Calculated properties

When Br2GeI2 (No. 15) is calculated with r2SCAN+rVV10, the relative mass loss Δm/m0 for the first I removal step is 26.1 %.